DFT results

We ran r²SCAN on O5V2 (space group #199) and found that its density ρ is 2.19 g/cm^3 and its E_coh per atom is 5.77 eV per atom. As measured, O5V2 (Pmmn) has a cohesive energy of 5.56 eV per atom. As measured, O5V2 (shcherbinaite, Pmmn) has a density of 3.36 g/cm³ (synthetic). When Hg4S3 (space group C2) is calculated with r²SCAN, the density ρ is 8.28 g/cm^3, the ΔE vs. competing phases is 14 meV/atom and the E_coh per atom is 1.72 eV per atom. We ran r2SCAN+U on Al2CrGaO6 (space group #8) and found that its density ρ is 4.52 g/cm^3 and its ΔE vs. competing phases is 20 meV/atom. We ran r2SCAN+U on F6FeNaPd (space group #146) and found that its density ρ is 3.94 g/cm^3 and its ΔE vs. competing phases is 75 meV/atom. We ran GGA-PBE on BiNa3O3 (space group #160) and found that its density ρ is 4.59 g/cm^3, its ΔE vs. competing phases is 83 meV/atom and its E_coh per atom is 3.50 eV per atom. When PtBrCl (space group P21) is calculated with r2SCAN+D4, the density ρ is 7.04 g/cm^3. We ran r²SCAN on K4O7V2 (space group #12) and found that its density ρ is 2.73 g/cm^3, its ΔE vs. competing phases is -14 meV/atom and its E_coh per atom is 4.98 eV per atom. When O4TcTi (space group #14) is calculated with r2SCAN+U, the density ρ is 5.39 g/cm^3 and the ΔE vs. competing phases is 5 meV/atom. We ran r2SCAN+rVV10 on PrThSbSe (space group R3m) and found that its density ρ is 8.09 g/cm^3, its ΔE vs. competing phases is 18 meV/atom and its N(E_F) is 0.48 per eV per atom.